Calculations on Ni2H in R-3m with PBE yield a density of states within about 0.2 eV of the Fermi level of 1.169 states/eV per atom, a mean Fermi velocity of 2.129 10⁵ m/s, a spin polarisation near the Fermi level of -57.29 % and a largest spin moment on one atom of 0.229 μB.

With LDA, we obtain for BCOs in No. 187 a density of states within about 0.2 eV of the Fermi level of 0.623 states/eV per atom and a mean Fermi velocity of 5.589 10⁵ m/s.

Calculations on FePdSi4 in No. 166 (-2.25% biaxial strain in the (0001) plane, other dimensions held) with PBEsol yield a density of states within about 0.2 eV of the Fermi level of 0.340 states/eV per atom, an energy relative to the unstrained cell of 16.79 meV/atom and a mean in-plane stress, positive in tension of -9.129 GPa.

With AM05, we obtain for FeMn3NiPd3 in No. 44 (-1.5% uniaxial strain along [100]) (remark: not the ground state) a density of states within about 0.2 eV of the Fermi level of 0.836 states/eV per atom, a spin polarisation near the Fermi level of -59.29 % and a largest spin moment on one atom of 3.634 μB.

Calculations on hcp copper with SCAN yield a density of states within about 0.2 eV of the Fermi level of 0.309 states/eV per atom and a mean Fermi velocity of 10.53 10⁵ m/s.

With rev-vdW-DF2, we obtain for PtSnTe4 in No. 10 (-2% biaxial strain in the (010) plane) (remark: doubtful) a density of states within about 0.2 eV of the Fermi level of 0.412 states/eV per atom.

Calculations on a 2D sheet of TaS2 (tantalum disulphide) (+3% biaxial strain in its plane) with LDA yield a density of states within about 0.2 eV of the Fermi level of 0.557 states/eV per atom, an energy relative to the unstrained cell of 21.16 meV/atom and a mean in-plane stress, positive in tension of 3.390 N/m.

With LDA, we obtain for Au3Sn in No. 225 a density of states within about 0.2 eV of the Fermi level of 0.196 states/eV per atom and a mean Fermi velocity of 11.65 10⁵ m/s.

Calculations on B4OsRu in No. 25 (+2% biaxial strain in the (001) plane) with r2SCAN yield a density of states within about 0.2 eV of the Fermi level of 0.193 states/eV per atom, an energy relative to the unstrained cell of 14.35 meV/atom and a mean in-plane stress, positive in tension of 12.18 GPa.

With LDA, we obtain for LuPtSn in No. 189 a density of states within about 0.2 eV of the Fermi level of 0.349 states/eV per atom.

Calculations on Si2SrTi in No. 26 (at 4 GPa) with PBEsol yield a density of states within about 0.2 eV of the Fermi level of 0.824 states/eV per atom.

With PBE, we obtain for Mn2GaAl2Ge in P4mm (-1.6% biaxial strain in the (001) plane) a density of states within about 0.2 eV of the Fermi level of 0.281 states/eV per atom, a spin polarisation near the Fermi level of -3.08 %, a largest spin moment on one atom of 2.007 μB and a mean in-plane stress, positive in tension of -4.158 GPa.

With LDA, we obtain for CaO2RuSe in No. 123 (at 5 GPa) a density of states within about 0.2 eV of the Fermi level of 0.484 states/eV per atom.

Calculations on Al2C3Nb in No. 71 with PBE yield a density of states within about 0.2 eV of the Fermi level of 0.459 states/eV per atom.

With PBEsol, we obtain for Si2TaTi in No. 65 (-2% biaxial strain in the (001) plane) a density of states within about 0.2 eV of the Fermi level of 0.529 states/eV per atom, an energy relative to the unstrained cell of 7.798 meV/atom and a mean in-plane stress, positive in tension of -4.121 GPa.

Calculations on NbO4Ru in No. 65 (+1.2% biaxial strain in the (001) plane) with r2SCAN yield a density of states within about 0.2 eV of the Fermi level of 0.356 states/eV per atom, a spin polarisation near the Fermi level of -68.48 % and a largest spin moment on one atom of 1.006 μB.

Calculations on CuTi in No. 166 with PBE yield a density of states within about 0.2 eV of the Fermi level of 1.102 states/eV per atom.

Calculations on NiRu in No. 166 with PBE yield a density of states within about 0.2 eV of the Fermi level of 1.309 states/eV per atom and a mean Fermi velocity of 3.707 10⁵ m/s.

Calculations on Al2Co in No. 65 (at 5 GPa) with LDA yield a density of states within about 0.2 eV of the Fermi level of 0.410 states/eV per atom.

With PBEsol, we obtain for a 2D sheet of NbS3SeW a density of states within about 0.2 eV of the Fermi level of 0.441 states/eV per atom.

Calculations on alpha-titanium with PBE yield a density of states within about 0.2 eV of the Fermi level of 1.038 states/eV per atom and a mean Fermi velocity of 2.810 10⁵ m/s.

With PBE, we obtain for Ni6InBi in Pmm2 (remark: doubtful) a density of states within about 0.2 eV of the Fermi level of 0.826 states/eV per atom.

With PBEsol, we obtain for MnP-type NiSi in Pnma (+1.5% biaxial strain in the (001) plane) a density of states within about 0.2 eV of the Fermi level of 0.253 states/eV per atom, an energy relative to the unstrained cell of 4.830 meV/atom and a mean in-plane stress, positive in tension of 4.290 GPa.

With PBE, we obtain for ordered NiSe0.5S0.5 in No. 187 (+3.6% shear strain between [1-100] and [0001]) (remark: doubtful: the average over energy may be far from the value at the Fermi level itself, and can even change the other way) a density of states within about 0.2 eV of the Fermi level of 0.662 states/eV per atom.